Calculated properties

orthorhombic Ca3MgTe4 (space group Cmmm) / G₀W₀@r2SCAN / computed band gap by G0W0: 2.88 eV